DFT results

## a single Ru adatom on Mo(110) with In in a quarter of its top layer
RPBE results
remark: the same calculation in r2SCAN+rVV10 missed its lab check on metal adatoms; the added element's arrangement is assumed
adsorption energy relative to the free atom (negative = bound): -5.332 eV